DFT results

| formula | space group | system | functional | remark | electron affinity [eV] |
|---|---|---|---|---|---|
| Cd$_3$SSe$_2$ | Immm, No. 71 | (001) slab, 17.7 Å thick layer | HSE06 | - | 5.16 |
| WSSe | R3m, No. 160 | two-dimensional structure, 1 ML | LDA | doubtful | 4.25 |